[LAK + defect scattering theory] trigonal Ni2Al3 (space group P-3m1), titanium–vacancy defect pair (Ti_i–V_Ni), in a hole beside the vacant site (remark: not checked against measurements): direction-averaged residual resistivity per atomic percent in the dilute limit = 36.0 μΩ cm per at.%